With r²SCAN, we obtain for substitutional calcium (Ca_Ag) (site 2 of 2) in 4H hexagonal Ag (1 out of 36) (remark: doubtful) a density of states within about 0.4 eV of the Fermi energy of 0.254 states/eV per atom.
Calculations on a 2D form of Co₂NiTe₆ (space group #162) (1L) with SevenNet-l3i5 (machine-learned potential) (remark: doubtful: it includes the strain energy of another functional's geometry) yield an E_form of -0.17 eV/atom.
Calculations on the (11-20) surface of LaPdCuGa (space group R3m) (8.7 Å film) with AM05 yield a work function φ of 3.39 eV.
Calculations on copper-site zinc (Zn_Cu) in Cu₂HgSiS₂Te₂ (space group #5) (1 out of 8) with HSE06 yield a theoretical width of the largest electronic gap close to E_F of 0.868 eV and a theoretical E_LUMO − E_HOMO of 0.000 eV.
Calculations on Ag₂Cu₄Al (space group #160) with r²SCAN yield a density of states within about 0.4 eV of the Fermi energy of 0.281 states/eV per atom.
Calculations on a 2D form of 4H-CdBr₂ (thickness of 2 layers) with G0W0+BSE yield a binding energy E_b of the lowest-energy direct exciton of 0.822 eV and a lowest bright exciton energy of 4.944 eV.
With HSE06, we obtain for the (100) face of barite (BaSO₄) (d_slab = 13.3 Å) an E_surf of 0.56 J/m².
With PET-MAD-S 1.6 (machine-learned potential), we obtain for the (110) face of Ti₂NbCN₂ (space group #139) (d_slab = 8.6 Å) an E_surf of 1.35 J/m².
With r²SCAN, we obtain for Mg₃Ga (space group #63) a density of states within about 0.4 eV of the Fermi energy of 0.292 states/eV per atom.
Calculations on a (110) slab of NbRh₂Al (around 8 angstroms thick, outermost aluminum swapped out for tin) with HSE06 yield a density of states within about 0.2 eV of the Fermi energy of 0.556 states/eV per atom.
With PBEsol, we obtain for the (112̄0) face of MgZnIn (space group #187) (d_slab = 6.9 Å) a work function φ of 4.11 eV.
Calculations on the (100) face of MgPb₄Se₅ (space group #12) (d_slab = 18.3 Å) with r²SCAN yield an E_surf of 0.37 J/m².
Calculations on the (001) face of Sc₂TaNbGe₂ (space group #115) (d_slab = 7.4 Å) with PBEsol (remark: doubtful) yield a density of states within about 0.2 eV of the Fermi energy of 0.961 states/eV per atom.
Calculations on the neutral carbon interstitial (Cᵢ) in Mg₃Y₃IrCuZn (space group #143) (vs. pure elements, 27 atoms/cell) with MACE-MPA-0 (machine-learned potential) yield a formation energy of 0.95 eV.
Calculations on tungsten-site zirconium (Zr_W) (site 1 of 3) in W₅Mo₂C₇ (space group #187) (6.67% Zr doping) with r²SCAN yield a density of states within about 0.4 eV of the Fermi energy of 0.222 states/eV per atom.
With HSE06, we obtain for the (100) face of B₅As₃Sb₂ (space group #5) (d_slab = 15.7 Å) an electron affinity (EA) of 4.89 eV.
With HSE06, we obtain for Cs2LiCrBr6 (space group P-3m1) a magnetic moment per atom of 0.30 μ_B/atom.
Calculations on a neutral titanium antisite on the cobalt site (Ti_Co) in TiCo₂Al₃ (space group #123) (24-atom simulation cell) with r²SCAN yield a density of states within about 0.4 eV of the Fermi energy of 0.628 states/eV per atom.
With PBEsol, we obtain for silicon-site tungsten (W_Si) in full-Heusler Co₂FeSi (1 out of 8) a density of states within about 0.4 eV of the Fermi energy of 0.924 states/eV per atom, a spin polarisation in the vicinity of the Fermi level of -59.39 %, a total spin moment per cell of 39.15 μ_B and a maximum spin magnetic moment on a single atom of 2.697 μ_B.
With HSE06, we obtain for Al₂YBiO₆ (space group #8) a density of 6.418 g/cm3, a mean nearest-neighbor separation of 1.946 Å, a unit-cell parameter a of 9.799 Å, a b of 3.780 Å, a cell parameter along the c axis of 6.338 Å and a β (conventional cell) of 99.20 deg.
Calculations on GdCuGe (space group #194) with PBEsol+SOC yield a density of states within about 0.2 eV of the Fermi energy of 0.281 states/eV per atom, a maximum spin magnetic moment on a single atom of 6.758 μ_B and a magnitude of the largest atomic orbital magnetic moment of 0.046 μ_B.
With r²SCAN+D3(BJ)-ATM, we obtain for indium-site silver (Ag_In) (site 1 of 2) in bixbyite In₂O₃ (1 out of 16) a theoretical width of the largest electronic gap close to E_F of 1.017 eV and a theoretical E_LUMO − E_HOMO of 1.017 eV. Experiment gives undoped In2O3 (cubic, Ia-3) a band gap of 2.8 eV.
With PET-OMat-S (machine-learned potential), we obtain for a neutral copper antisite on the nickel site (Cu_Ni) (site 1 of 2) in CoNi₂Cu (space group #119) (vs. pure elements, 36 atoms/cell) a formation energy of 0.15 eV.
Calculations on Zn substituting for Ga in Sc3RuGa2Al3 (space group P31m) (1 in 6) with HSE06 yield a density of states within about 0.4 eV of the Fermi energy of 0.451 states/eV per atom.